DFT results

formation of AlF<sub>2</sub>* and N(CH<sub>3</sub>)<sub>2</sub>* from Al(N(CH<sub>3</sub>)<sub>2</sub>)F<sub>2</sub>* on the RuAl(100) surface terminated by aluminum by r²SCAN+rVV10//rev-vdW-DF2 (remark: this method puts whole depositions too far uphill) => reaction energy (each species adsorbed separately) 1.45 eV
EtOH adsorbed on fluorinated monoclinic HfO2(-111), with 18.3 F per nm², adsorbed as the whole molecule, 0.76 per square nanometre by ωB97M-V//r²SCAN+rVV10 (remark: not checked against measurements; the surface is metastable, as it has a lower form; a bond of the surface opens) => adsorption energy (negative if bound) -1.45 eV